CaHfF6 (Fm-3m): calculated and measured properties

Lattice constant a: experiment: 8.462 Å (ordered ReO3 type, cubic, 298 K) | calculated: r²SCAN 8.506 Å; HSE 8.513 Å